Simulation summary

* monoclinic hafnium dioxide (space group P21/c), mercury-on-hafnium substitution, total magnetic moment 0 μB for q = 0 and 1 μB for q = -1: r²SCAN (remark: a lower electronic state was found; one vibration describes it poorly; the host also self-traps holes; such barriers missed their lab check, and real ones can be far lower) classical capture barrier from the configuration-coordinate curves (hole capture at charge -1) 0.05 eV